With r²SCAN+SOC, we obtain for Sr3Mg2Cu2As4 (P-3m1) a spin splitting of the valence band of 0.00 meV, a valence-band spin-splitting coefficient α of 0.00 eV Å, a spin splitting Δ_CB of 0.00 meV and a spin-splitting coefficient α for conduction electrons of 0.00 eV Å.